gallium dangling bond back-bonded to three N atoms with an H atom added, near the interface of SiO2 on the polar faces of GaN, at a depth of 0.6 Å in GaN, measured from interface 1 between its Ga face (0001) and SiO2 by r²SCAN (remark: one site in one model; a lower structure may be missing; not checked against measurements) → passivation reaction energy (negative if exothermic) exchanging atoms with H2 molecules (Fermi level at mid-gap of GaN) 0.05 eV
trivalent germanium center (three Ge-Ge back bonds) plus added hydrogen near the (001) Ge/GeO2 boundary, Ge side of interface 2, d = 1.5 Å by HISS (remark: one site in one model; a lower structure may be missing; not checked against measurements) → passivation reaction energy (negative if exothermic) exchanging atoms with H2 molecules (Fermi level at mid-gap of Ge) -0.73 eV
vacant O site with H introduced at the defect near the boundary between HfO2 and (001)-oriented Si, in amorphous HfO2, 1.1 Å from interface 1, where the upper (001) face of Si meets HfO2 by HISS (remark: one site in one model; not checked against measurements) → passivation reaction energy (negative if exothermic) exchanging atoms with H2 molecules (Fermi level at mid-gap of Si) -0.39 eV